Calculated properties

Task: estimate the r2SCAN result for hexagonal BaPtSi [P6$_{3}$/mmc, No. 194].
Answer: total magnetic moment per atom 0.00 μ_B/atom

Q: What does r2SCAN+rVV10 give for orthorhombic RbCu$_{4}$S$_{3}$ [Cmcm, No. 63]?
A: The total magnetic moment per atom is 0.00 μ_B/atom.

Task: estimate the r2SCAN result for orthorhombic Sr$_{2}$Hg [Pnma, No. 62] (remark: the magnetic order is undecided).
Answer: total magnetic moment per atom 0.09 μ_B/atom

Q: What does r2SCAN give for orthorhombic PaWBeB [P2$_{1}$2$_{1}$2$_{1}$, No. 19]?
A: The total magnetic moment per atom is 0.00 μ_B/atom.